{"compound": "TlBa₂BiO₆", "space_group": "No. 225", "method": "r2SCAN", "shear modulus of elasticity [GPa]": 56, "Young's modulus [GPa]": 146}
{"compound": "Y₂Cu₅Be₁₂", "space_group": "No. 8", "method": "PBE", "shear modulus of elasticity [GPa]": 79, "Young's modulus [GPa]": 192}
{"compound": "Co₄O₃(PO₄)₂", "space_group": "No. 2", "method": "r²SCAN+U", "shear modulus of elasticity [GPa]": 91, "Young's modulus [GPa]": 227}
{"compound": "Rb₂LiAlF₆", "space_group": "No. 225", "method": "r2SCAN", "shear modulus of elasticity [GPa]": 18.2}
{"compound": "NiRhZnAl", "space_group": "F-43m", "method": "r2SCAN", "shear modulus of elasticity [GPa]": 45.6, "Young's modulus [GPa]": 127}
{"compound": "ScCoPb", "space_group": "P63/mmc", "method": "r2SCAN", "shear modulus of elasticity [GPa]": 43, "Young's modulus [GPa]": 111}
{"compound": "zircon-type TbCrO₄", "method": "PBE", "shear modulus of elasticity [GPa]": 45.1, "Young's modulus [GPa]": 121}
{"compound": "VOsSi", "space_group": "No. 62", "method": "r2SCAN", "shear modulus of elasticity [GPa]": 116, "Young's modulus [GPa]": 296}